Simulation summary

When Zr(cyclo[CCHCHCHCH])CpCl2 adsorbed on Al-terminated D023-ZrAl3(110) is calculated with rev-vdW-DF2 (remark: this method missed its lab check), the ΔEf [Zr(s), CH₄(g), HCl(g), H₂(g) reference] is 5.54 eV.

When Al(C₂H₅)(acac) adsorbed on Al/Ru-terminated RuAl(110) (acac: acetylacetonate) is calculated with RPBE//rev-vdW-DF2 (remark: the same calculation in rev-vdW-DF2 missed its lab check), the ΔEf [Al(s), CH₄(g), H₂O(g), H₂(g) reference] is 5.99 eV.

When Hf(N(CH3)2)3(NH3)Cp adsorbed on Hf/N-terminated HfN(100) is calculated with optB88-vdW//rev-vdW-DF2 (remark: the same calculation in rev-vdW-DF2 missed its lab check; some starts fell apart, so it may be short-lived), the ΔEf [Hf(s), CH₄(g), NH₃(g), H₂(g) reference] is 5.51 eV.

When Hf(MeCp)2 adsorbed on Si-terminated HfSi(210) (axes b < c < a) is calculated with RPBE//rev-vdW-DF2 (remark: the same calculation in rev-vdW-DF2 missed its lab check), the formation energy w.r.t. Hf(s) + CH₄(g) + H₂(g) is 13.55 eV.

We ran r2SCAN meta-GGA on a P vacancy near the interface of HfO2 on In-terminated InP(001) (2.0 Å into the InP from interface 2, the lower cation-terminated (001) face of InP against HfO2, at a site bonded to 4 In, Fermi level at the VBM of InP, against black P) (remark: one site in one model; not checked against measurements) and found that its formation energy for a defect charge of +3 is 1.60 eV, its formation energy for a defect charge of +2 is 1.87 eV, its formation energy for a defect charge of +1 is 1.83 eV and its formation energy for a defect charge of -2 is 5.06 eV.

We ran optB88-vdW//rev-vdW-DF2 on CCF₃* on O-precovered Ir(111), 5.8 O nm⁻² (1.03 nm² of surface per periodic cell) (remark: the same calculation in rev-vdW-DF2 missed its lab check on clean surfaces) and found that its formation energy referenced to gas-phase CH₄, HF and H₂ is 3.20 eV and its ΔE_ads relative to the clean surface (positive = weaker adsorption) is 0.48 eV.

When interstitial oxygen in amorphous indium gallium zinc oxide (In:Ga:Zn = 5:1:3) (site whose q = 0 relaxed structure is a peroxide, cation distances 2.03 Å (Zn), 2.18 Å (In) and 2.65 Å (In) for one O, 2.10 and 2.16 Å (both In) for the other, n-type limit with EF at the CBM, ½O₂ reservoir) is calculated with HISS (remark: a learned potential made the glass; not checked against measurements, and a related check on crystals missed; a single hole may be bound too weakly; one site in one model), the energy of formation for charge state -1 is 0.09 eV.

We ran RPBE//rev-vdW-DF2 on adsorbed H atom on IrSi(011) (setting b < a < c) with Si termination and a precoverage of 8.9 CH₃ per nm² (1.57 nm² of surface per periodic cell) (remark: the same calculation in rev-vdW-DF2 missed its lab check on clean surfaces; the layer has a lower arrangement that the search missed) and found that its formation energy w.r.t. H₂ gas is -0.44 eV and its ΔE_ads relative to the clean surface (positive = weaker adsorption) is -0.21 eV.

When surface-bound CH on aluminum-terminated Ni₂Al₃(101̄1) is calculated with rev-vdW-DF2 (remark: this method missed its lab check), the formation energy w.r.t. CH₄(g) + H₂(g) is 0.09 eV.

We ran RPBE//rev-vdW-DF2 on SiH3SiH2 adsorbed on Si-terminated NbSi2(10-12) precovered with 7.8 CH3O per nm² (1.53 nm² cell) (remark: the same calculation in rev-vdW-DF2 missed its lab check on clean surfaces; the surface itself rearranges; an adsorbed state may be short-lived) and found that its formation energy w.r.t. SiH₄(g) + H₂(g) is 1.95 eV.

We ran HSE06 hybrid DFT on interstitial O near the interface of amorphous Al2O3 on amorphous SiO2 (2.0 Å into the amorphous Al2O3 from interface 1, bonded to 3 Al at charge +2, bonded to 4 Al at charge -2, Fermi level at the VBM of amorphous Al2O3, against O2 molecules) (remark: one site in one model; includes a wider rearrangement of the stack; not converged with the cell's size; not checked against measurements) and found that its formation energy for a defect charge of -1 is 2.60 eV.

We ran r2SCAN meta-GGA on interstitial O in amorphous In-Ga oxide (In:Ga = 1:5) (at a site where it rests at charge 0 as a peroxide ion, with O bonded to Ga at 1.87 Å, Ga at 2.12 Å, and O bonded to Ga at 1.89 Å, Fermi level at the conduction band minimum, against ½O2) (remark: a learned potential made the glass; not checked against measurements, and a related check on crystals missed; one site in one model) and found that its energy of formation for charge state 0 is 1.05 eV.

We ran RPBE//rev-vdW-DF2 on RhO(EtCp) adsorbed on Rh(100) (remark: the same calculation in rev-vdW-DF2 missed its lab check; a bond is so stretched that an adsorbate may be little more than its pieces) and found that its ΔEf [Rh(s), CH₄(g), H₂O(g), H₂(g) reference] is 8.60 eV.

When a near-interface O vacancy at the nitrided SiO₂/Si(001) interface (0.9 Å into the Si from interface 1, at a site bonded to 2 Si, Fermi level at the VBM of Si, against O2 molecules) is calculated with HSE06 hybrid DFT (remark: one site in one model; not checked against measurements), the formation energy for a defect charge of 0 is 4.51 eV, the formation energy for a defect charge of -1 is 7.50 eV and the formation energy for a defect charge of -2 is 9.02 eV.

We ran HISS on near-interface Ti_Si in SiO₂/4H-SiC (polar faces) (1.3 Å into the 4H-SiC from interface 2, the C face, (000-1), of 4H-SiC against SiO2, at a site bonded to 4 C, Fermi level at the VBM of 4H-SiC, against hcp Ti and Si) (remark: one site in one model; includes a wider rearrangement of the stack; its depth differs with its charge; a hybrid's energy for a metal is a doubtful reference; not checked against measurements) and found that its formation energy for a defect charge of -2 is 7.23 eV.

We ran r2SCAN+rVV10//rev-vdW-DF2 on CH₃N(CH₂)CH₂ adsorbed on the Al/Cu-terminated (001) surface of η2-CuAl, indexed with b < c < a (remark: the same calculation in rev-vdW-DF2 missed its lab check) and found that its formation energy referenced to gas-phase CH₄, NH₃ and H₂ is 2.12 eV.

When interstitial H near the Si(001)/HfO₂ interface (0.5 Å into the Si from interface 2, the lower (001) face of Si against HfO2, bonded to 1 O at charge +1, bonded to 2 Hf at charge -1, Fermi level at the VBM of Si, against H2 molecules) is calculated with r2SCAN meta-GGA (remark: one site in one model; its depth differs with its charge; not checked against measurements), the formation energy for a defect charge of +1 is -0.35 eV and the formation energy for a defect charge of -1 is 0.84 eV.

When atomic O surface species on the Al-terminated (100) face of NiAl is calculated with optB88-vdW//rev-vdW-DF2 (remark: the same calculation in rev-vdW-DF2 missed its lab check), the formation energy w.r.t. H₂O(g) + H₂(g) is -2.02 eV.

We ran HSE06 hybrid DFT on interstitial H in amorphous In-Mg-Zn oxide (In:Mg:Zn = 3:1:2) (mean over sites, Fermi level at the conduction band minimum, against ½H2) (remark: a learned potential made the glass; not checked against measurements) and found that its energy of formation for charge state +1 is -0.84 eV and its ΔEf for q = -1, considering only hydridic H for q = -1 is 1.14 eV.

When Al(CH₃)₂ adsorbed on the CH₂CHCH₂-precovered (2.9 nm⁻²), Al/Ir-terminated IrAl(110) surface (1.02 nm² of surface per periodic cell) is calculated with rev-vdW-DF2 (remark: this method missed its lab check on clean surfaces), the formation energy w.r.t. Al(s) + CH₄(g) + H₂(g) is -0.46 eV and the ΔE_ads relative to the clean surface (positive = weaker adsorption) is 0.02 eV.

When an O vacancy near the interface of amorphous La2O3 on amorphous HfO2 (2.3 Å into the amorphous La2O3 from interface 1, at a site bonded to 4 La, Fermi level at the VBM of amorphous La2O3, against O2 molecules) is calculated with HSE06 hybrid DFT (remark: one site in one model; not converged with the cell's size; not checked against measurements), the formation energy for a defect charge of -2 is 14.47 eV.

We ran r2SCAN meta-GGA on V_Al near the SiO₂/Al₀.₂₅Ga₀.₇₅N interface on the polar faces of Al₀.₂₅Ga₀.₇₅N (5.8 Å into the Al0.25Ga0.75N from interface 1, the metal face, (0001), of Al0.25Ga0.75N against SiO2, at a site bonded to 4 N, Fermi level at the VBM of Al0.25Ga0.75N, against fcc Al) (remark: one site in one model; the defect moves or rebonds away from this site; not converged with the cell's size; an unsure charge correction; not checked against measurements) and found that its formation energy for a defect charge of +4 is 8.12 eV and its formation energy for a defect charge of +3 is 7.94 eV.

When atomic H adsorbed on Al-terminated θ-CuAl2(001) precovered with 16.4 H per nm² (1.46 nm² of surface per periodic cell) is calculated with optB88-vdW//rev-vdW-DF2 (remark: the same calculation in rev-vdW-DF2 missed its lab check on clean surfaces; the surface itself rearranges; the search may have missed a lower arrangement of the layer; may include a further rebuilding of the surface), the formation energy w.r.t. H₂ gas is -0.02 eV and the ΔE_ads relative to the clean surface (positive = weaker adsorption) is 0.12 eV.

When near-interface V_Si in a SiO₂/Si₀.₇₅Ge₀.₂₅(110) stack (Si₀.₇₅Ge₀.₂₅ strained to Si) (0.8 Å from interface 2 toward the Si₀.₇₅Ge₀.₂₅ interior, site neighbours 1 O + 3 Si, Fermi level at the valence-band edge of Si₀.₇₅Ge₀.₂₅, relative to elemental Si) is calculated with HISS (remark: one site in one model; includes a wider rearrangement of the stack; its rebonding leaves an atom further out short of a bond; not converged with the cell's size; not checked against measurements), the formation energy for a defect charge of +2 is 3.71 eV.